Calculated properties

| formula | system | theory | independent-particle refractive index with SOC in the long-wavelength limit | long-wavelength birefringence in the independent-particle approximation with spin-orbit coupling |
|---|---|---|---|---|
| pucherite (BiVO4) | gap: HSE06, wavelength: 589, thickness: 500 | r2SCAN with spin-orbit coupling, by independent particles and with the shift to HSE06's gap, at long wavelengths | 2.40 | 0.055 |